At the HSE06 on r2SCAN geometries level, an O atom (bonded to 3 Ga; 3.92 Å from the defect) at interstitial H (charge -1; as H on metal; nearest metals Ga at 1.6 Å, Ga at 1.7 Å, Ga at 2.5 Å, Ga at 2.6 Å and Ga at 3.2 Å) in amorphous Ga2O3 (remark: such values missed their lab check; a learned potential made the glass; usually not the lowest form at this charge) shows a ¹⁷O NMR quadrupolar coupling parameter C_Q of 5.81 MHz. According to r2SCAN with semicore states, an O atom (bonded to 3 In at 2.08 to 2.15 Å) in a-In–Ga–Zn–O with cation ratio In:Ga:Zn = 4:2:3 (defect-free, quenched sample 2) (remark: such values missed their lab check; a learned potential made the glass) has a ¹⁷O NMR quadrupolar coupling parameter C_Q of 5.34 MHz. According to HSE06 on r2SCAN geometries, an O atom (bonded to 1 In and 2 Ga; 2.71 Å from the defect) at an O vacancy (charge 0; the missing O was bonded to 1 In, 1 Ga and 1 Zn; nearest metals Zn at 1.6 Å, Ga at 1.8 Å, In at 2.5 Å, Zn at 2.6 Å and In at 3.1 Å) in low-density non-crystalline InGaZnO4 (mass density 5.24 g/cm³) (remark: such values missed their lab check; a learned potential made the glass) has a ¹⁷O NMR quadrupolar coupling parameter C_Q of 5.82 MHz. At the r2SCAN meta-GGA level, an O atom (bonded to 3 In; to 4 In without the defect; 2.81 Å from the defect) at an O vacancy holding one H (charge -1; as H on metal; the missing O was bonded to 1 In and 2 Ga; nearest metals Ga at 1.8 Å, In at 2.0 Å, Ga at 2.7 Å, Ga at 3.0 Å and Ga at 3.5 Å) in amorphous In-Ga oxide (In:Ga = 3:1) (remark: such values missed their lab check; a learned potential made the glass; it may ionize in a larger cell; metals trap two of the electrons, and in HSE06 such forms are almost never as stable as charge +1) shows a ¹⁷O NMR quadrupolar coupling parameter C_Q of 3.25 MHz and an asymmetry parameter of the nuclear quadrupole interaction of 0.37. At the LAK on r2SCAN geometries level, an O atom (bonded to 1 In and 2 Ga; 2.83 Å from the defect) at an O vacancy (charge 0; the missing O was bonded to 1 In and 2 Ga; nearest metals Ga at 1.5 Å, Ga at 1.5 Å, In at 2.3 Å, Ga at 2.7 Å and Ga at 3.5 Å) in a-In–Ga–Zn–O with cation ratio In:Ga:Zn = 2:3:1 (remark: such values missed their lab check; a learned potential made the glass; the sign means little, as η is near 1) shows a ¹⁷O NMR quadrupolar coupling parameter C_Q of -3.49 MHz. At the LAK on r2SCAN geometries level, an O atom (bonded to 3 In; 3.86 Å from the defect) at an O vacancy holding one H (charge +1; as H on metal; the missing O was bonded to 3 In and 1 Zn; nearest metals In at 2.0 Å, In at 2.4 Å, In at 2.5 Å, Zn at 2.9 Å and In at 3.4 Å) in a-In–Ga–Zn–O with cation ratio In:Ga:Zn = 5:1:3 (remark: such values missed their lab check; a learned potential made the glass; the structure isn't a minimum in HSE06) shows a ¹⁷O NMR quadrupolar coupling parameter C_Q of 5.85 MHz. At the r2SCAN meta-GGA level, an O atom (bonded to 2 Ga and 1 Zn; 2.74 Å from the defect) at an O vacancy (charge 0; the missing O was bonded to 3 In and 1 Ga; nearest metals Ga at 1.7 Å, In at 2.2 Å, In at 2.5 Å, In at 2.6 Å and Zn at 3.1 Å) in a-In–Ga–Zn–O with cation ratio In:Ga:Zn = 1:3:2 (remark: such values missed their lab check; a learned potential made the glass) shows a ¹⁷O NMR quadrupolar coupling parameter C_Q of 3.99 MHz and an asymmetry parameter of the nuclear quadrupole interaction of 0.53. According to r2SCAN with semicore states, an O atom (bonded to 3 In and 1 Zn at 1.97 to 2.48 Å) in a-In–Ga–Zn–O with cation ratio In:Ga:Zn = 2:1:1 (defect-free, quenched sample 4) (remark: such values missed their lab check; a learned potential made the glass) has a ¹⁷O NMR quadrupolar coupling parameter C_Q of -2.61 MHz. According to r2SCAN with semicore states, an O atom (bonded to 3 In and 1 Ga at 1.87 to 2.25 Å) in a-In–Ga–Zn–O with cation ratio In:Ga:Zn = 2:2:1 (defect-free, quenched sample 1) (remark: such values missed their lab check; a learned potential made the glass) has a ¹⁷O NMR quadrupolar coupling parameter C_Q of -2.61 MHz. At the r2SCAN meta-GGA level, an O atom (bonded to 3 In at 2.07 to 2.08 Å) in indium gallium oxide (amorphous, 1 In per 1 Ga) (defect-free, quenched sample 2) (remark: such values missed their lab check; a learned potential made the glass) shows a ¹⁷O NMR quadrupolar coupling parameter C_Q of 5.38 MHz and an asymmetry parameter of the nuclear quadrupole interaction of 0.13. At the LAK on r2SCAN geometries level, an O atom (bonded to 2 Ga and 2 Zn; 3.59 Å from the defect) at interstitial H (charge +1; as a hydroxyl; nearest metals Zn at 2.6 Å, Zn at 2.7 Å, Zn at 2.8 Å, Zn at 3.0 Å and Zn at 3.0 Å) in amorphous Ga-Zn oxide (Ga:Zn = 1:5) (remark: such values missed their lab check; a learned potential made the glass; includes a lasting rearrangement of the glass) shows a ¹⁷O NMR quadrupolar coupling parameter C_Q of -1.12 MHz. According to LAK on r2SCAN geometries, an O atom (bonded to 2 In and 2 Zn; 2.94 Å from the defect) at an O vacancy (charge 0; the missing O was bonded to 3 In; nearest metals In at 1.8 Å, In at 1.9 Å, In at 2.7 Å, Zn at 3.0 Å and Zn at 3.3 Å) in indium zinc oxide (amorphous, 1 In per 1 Zn) (remark: such values missed their lab check; a learned potential made the glass) has a ¹⁷O NMR quadrupolar coupling parameter C_Q of 3.21 MHz. According to HSE06 on r2SCAN geometries, an O atom (bonded to 4 In; 3.08 Å from the defect) at interstitial H (charge -1; as H on metal; nearest metals In at 1.8 Å, In at 2.2 Å, In at 2.8 Å, In at 3.4 Å and In at 3.5 Å) in amorphous In2O3 (remark: such values missed their lab check; a learned potential made the glass; usually not the lowest form at this charge) has a ¹⁷O NMR quadrupolar coupling parameter C_Q of 1.58 MHz. According to HSE06 on r2SCAN geometries, an O atom (bonded to 1 In, 1 Ga and 1 Zn; 2.65 Å from the defect) at an O vacancy holding two H (charge +2; as one H on metal and a hydroxyl; the missing O was bonded to 2 In and 1 Zn; nearest metals In at 1.9 Å, Zn at 2.3 Å, In at 2.6 Å, Ga at 2.9 Å and Ga at 3.3 Å) in a-In–Ga–Zn–O with cation ratio In:Ga:Zn = 3:2:1 (remark: such values missed their lab check; a learned potential made the glass) has a ¹⁷O NMR quadrupolar coupling parameter C_Q of 3.92 MHz. According to HSE06 on r2SCAN geometries, an O atom (bonded to 2 In and 1 Ga; to 2 In and 2 Ga without the defect; 1.59 Å from the defect) at interstitial H (charge +1; as a hydroxyl; nearest metals Ga at 2.4 Å, Ga at 2.5 Å, In at 2.6 Å, In at 2.9 Å and In at 3.1 Å) in amorphous In-Ga oxide (In:Ga = 1:2) (remark: such values missed their lab check; a learned potential made the glass; the sign means little, as η is near 1) has a ¹⁷O NMR quadrupolar coupling parameter C_Q of -3.68 MHz. According to HSE06 on r2SCAN geometries, an O atom (bonded to 2 In and 1 Zn at 1.90 to 2.16 Å) in a-In–Ga–Zn–O with cation ratio In:Ga:Zn = 5:1:6 (defect-free, quenched sample 2) (remark: such values missed their lab check; a learned potential made the glass) has a ¹⁷O NMR quadrupolar coupling parameter C_Q of 3.51 MHz.